Computed values

Q: What does PBE give for an ordered InP₀.₅As₀.₅(112̄0) slab (R3m) (8.6 Å film)?
A: The average nearest-neighbor distance is 2.584 Å, the film thickness (nucleus to nucleus) is 7.164 Å and the shortest interatomic distance is 2.551 Å.

Task: estimate the PBE result for N-site C (CN) in a sheet of BN (1 in 16).
Answer: total spin magnetic moment of the cell 1 μ_B and largest atomic spin magnetic moment 0.284 μ_B

Task: estimate the PBE result for a NaLiSe(110) slab (F4̄3m) (9.2 Å film) (remark: doubtful: the cells may differ in a second way, such as a distortion that only some of them made, so their differences needn't come from the stated change).
Answer: calculated Eg (direct) 2.342 eV

Q: What does PBE+D3(BJ) give for a neutral Te-site vacancy (VTe) in SbInSe₂Te (R3m) (35-atom cell)?
A: The average outward movement of the atoms coordinating the defect site is 0.279 Å and the maximum host-atom displacement is 0.286 Å.

Task: estimate the MACE-MPA-0 (machine-learned potential) result for ScIrSi₃ (I4mm).
Answer: lowest zone-centre optic mode frequency (negative when imaginary) 91.35 cm-1

Task: estimate the PBE result for the (110) surface of fluorite-type CoSi2 (Fm-3m) (9.5 Å film).
Answer: γ_surf 1.71 J/m2

Q: What does vdW-DF2 give for ordered Sn₀.₂Ge₀.₈ (I4̄m2)?
A: The density of states within about 0.4 eV of the Fermi energy is 0.163 states/eV per atom.

Q: What does PBE give for an In₂Sn(010) slab (C2/m) (8.4 Å film)?
A: The work function φ is 3.88 eV.

Task: estimate the MACE-MPA-0 (machine-learned potential) result for YInSiGeO₇ (P1).
Answer: average volume per atom 13.4 Å³/atom

Q: What does LDA give for a neutral Si antisite on the Nb site (SiNb) in NbTi₃Si₄ (Pmmm) (32-atom cell, from the pure elements)?
A: The E_f is 1.00 eV.

Q: What does HSEsol give for an ordered In₀.₅Ga₀.₅P(100) slab (Pmn2₁) (6.0 Å film)?
A: The CBM depth below vacuum is 4.24 eV.

Task: estimate the r2SCAN0 result for ordered Cd₀.₅Mg₀.₅Te (P3m1).
Answer: calculated max. energy gap near EF 3.123 eV and calculated HOMO-LUMO gap 3.123 eV

Task: estimate the PBEsol result for Mn3Co3Sn2 (Amm2).
Answer: density of states within about 0.4 eV of the Fermi energy 1.134 states/eV per atom, spin polarisation in the vicinity of the Fermi level -31.02 % and largest atomic spin magnetic moment 2.522 μ_B

Task: estimate the LDA result for a sheet of ZnGa2S4 (R-3m) (2 layers).
Answer: ionization potential 5.27 eV

Q: What does SCAN give for a SnO₂(0001) slab (P3₂21) (8.3 Å film)?
A: The ionization potential is 7.73 eV.
In the lab, SnO2 (P42/mnm) shows an ionisation energy of 7.9 eV (valence band maximum relative to vacuum).

Task: estimate the LDA result for a neutral Zr-site vacancy (VZr) (site 2 of 2) in ordered Hf₀.₂₅Zr₀.₇₅O₂ (Amm2) (24-atom cell) (remark: doubtful: the moment doesn't fit the electron count, so bands are partly filled on this k-mesh).
Answer: total spin magnetic moment of the cell 2.125 μ_B and largest atomic spin magnetic moment 0.522 μ_B